Relaxed structures from a DFT study of the reaction Ga(C2H5)2* → GaC2H5* + H* + C2H4(g) (β-hydride elimination; the group's β H atom goes to a surface In atom that is bonded to its site) at two bonded surface atoms (In-H and As-Ga(C2H5)2) on otherwise clean InAs(110)

They can include metastable forms and reference structures, such as a clean host or a free molecule. Learned potentials proposed many of the starting structures, and made any amorphous part.

A slab (As30C4GaH23In30), relaxed in r2SCAN+rVV10 with the first 24 atoms held:
88
Lattice="12.9031 0 0 0 12.1652 0 0 0 27.5" pbc="T T F"
H 0 1.01 6
H 4.301 1.01 6
H 8.602 1.01 6
H 0 7.093 6
H 4.301 7.093 6
H 8.602 7.093 6
H 2.151 3.679 6.18
H 6.452 3.679 6.18
H 10.753 3.679 6.18
H 2.151 9.761 6.18
H 6.452 9.761 6.18
H 10.753 9.761 6.18
In 0 0 7.429
In 4.301 0 7.429
In 8.602 0 7.429
As 2.151 4.562 7.429
As 6.452 4.562 7.429
As 10.753 4.562 7.429
In 0 6.083 7.429
In 4.301 6.083 7.429
In 8.602 6.083 7.429
As 2.151 10.645 7.429
As 6.452 10.645 7.429
As 10.753 10.645 7.429
In 2.149 2.941 9.52
In 6.449 2.948 9.534
In 10.754 2.95 9.537
In 2.16 9.034 9.541
In 6.446 9.028 9.533
In 10.748 9.036 9.536
As 4.3 1.423 9.606
As 8.602 1.431 9.602
As 12.901 1.42 9.612
As 0 7.518 9.601
As 4.301 7.499 9.616
As 8.602 7.508 9.607
As 6.453 4.431 11.719
As 10.748 4.434 11.731
As 2.151 4.46 11.681
In 8.595 5.971 11.725
In 12.89 5.974 11.709
As 2.152 10.501 11.745
As 6.461 10.513 11.721
As 10.743 10.522 11.724
In 0.002 12.038 11.725
In 4.305 12.033 11.709
In 8.598 12.064 11.719
In 4.319 5.974 11.751
In 2.183 2.924 13.826
As 0.002 7.546 13.84
As 0.005 1.431 13.87
As 4.327 1.415 13.852
As 8.568 1.449 13.86
In 10.739 2.941 13.941
As 4.321 7.452 13.905
As 8.58 7.507 13.876
In 6.413 9.043 13.947
In 10.727 9.041 13.941
In 6.424 3.025 13.977
In 2.214 9.021 13.979
In 12.743 5.602 15.537
In 8.594 11.629 15.54
In 12.901 11.596 15.548
In 8.56 5.533 15.579
In 4.307 11.633 15.591
As 2.201 4.54 15.94
In 4.518 6.009 16.115
As 6.45 4.231 16.308
As 10.708 4.223 16.287
As 2.153 10.331 16.286
As 6.459 10.33 16.278
As 10.739 10.326 16.257
H 4.374 1.879 17.041
H 12.145 1.452 17.256
H 4.273 6.994 17.524
Ga 2.064 2.816 17.609
C 3.722 1.784 17.917
H 3.448 0.73 18.049
H 0.267 0.398 18.272
C 12.557 1.307 18.262
C 0.449 2.538 18.701
H 12.719 3.426 18.664
H 11.7 1.115 18.913
H 4.74 3.35 19.047
C 4.447 2.304 19.164
H 5.36 1.737 19.359
H 0.785 2.416 19.736
H 3.819 2.228 20.055

A slab (As30C2GaH19In30), relaxed in r2SCAN+rVV10 with the first 24 atoms held:
82
Lattice="12.9031 0 0 0 12.1652 0 0 0 27.5" pbc="T T F"
H 0 1.01 6
H 4.301 1.01 6
H 8.602 1.01 6
H 0 7.093 6
H 4.301 7.093 6
H 8.602 7.093 6
H 2.151 3.679 6.18
H 6.452 3.679 6.18
H 10.753 3.679 6.18
H 2.151 9.761 6.18
H 6.452 9.761 6.18
H 10.753 9.761 6.18
In 0 0 7.429
In 4.301 0 7.429
In 8.602 0 7.429
As 2.151 4.562 7.429
As 6.452 4.562 7.429
As 10.753 4.562 7.429
In 0 6.083 7.429
In 4.301 6.083 7.429
In 8.602 6.083 7.429
As 2.151 10.645 7.429
As 6.452 10.645 7.429
As 10.753 10.645 7.429
In 2.148 2.946 9.53
In 6.454 2.946 9.535
In 10.754 2.955 9.536
In 2.127 9.032 9.536
In 6.471 9.032 9.533
In 10.762 9.035 9.543
As 4.301 1.425 9.6
As 8.608 1.431 9.603
As 12.898 1.427 9.608
As 4.301 7.533 9.582
As 8.612 7.501 9.615
As 12.899 7.489 9.626
As 2.151 4.436 11.712
As 6.452 4.432 11.73
As 10.749 4.43 11.73
In 4.303 5.962 11.66
In 8.605 5.968 11.739
As 2.129 10.518 11.724
As 6.486 10.535 11.707
As 10.749 10.505 11.746
In 4.303 12.019 11.688
In 8.624 12.08 11.731
In 12.889 12.058 11.727
In 12.893 5.959 11.762
As 4.298 7.66 13.7
As 4.312 1.379 13.829
As 12.896 1.437 13.886
As 8.635 1.467 13.88
In 2.178 2.905 13.884
In 6.437 2.93 13.939
As 12.896 7.408 13.938
As 8.606 7.483 13.908
In 6.504 9.089 13.941
In 10.787 3.035 13.996
In 2.048 9.045 13.953
In 10.793 8.999 13.962
In 4.408 5.752 15.38
In 8.616 11.63 15.549
In 8.645 5.522 15.648
In 4.287 11.606 15.579
In 12.895 11.607 15.567
As 2.193 4.49 15.998
As 6.371 4.305 16.241
In 12.751 5.991 16.186
As 10.78 4.223 16.342
As 2.136 10.305 16.282
As 6.466 10.338 16.276
As 10.746 10.318 16.275
H 4.853 1.524 16.956
H 3.184 1.08 17.415
H 0.09 6.989 17.582
C 4.085 1.617 17.736
Ga 3.632 3.54 17.723
H 3.888 4.487 18.924
H 4.893 0.054 19.027
C 4.606 1.108 19.076
H 5.485 1.671 19.394
H 3.853 1.205 19.859
